Computed values

Compound & System & Functional & Remark & ΔE_B(Ga 1s, initial state) with respect to the pristine-film Ga average [eV] & Initial-state chemical shift of the Ga 1s XPS binding energy from the same atom's defect-free value [eV] \\
\hline
melt-quenched amorphous InGaZnO4 (quench rate 270 K/ps) & Ga atom (bonded to 4 O; to 5 O without the defect; 2.14 Å from the defect) at an O vacancy (charge 0; the missing O was bonded to 1 In and 2 Ga; nearest metals Ga at 1.7 Å, In at 2.0 Å, Ga at 2.1 Å, Ga at 3.0 Å and Zn at 3.3 Å) & r²SCAN & not checked against measurements; a learned potential made the glass; with the core hole its sign may differ & 0.07 & 0.09 \\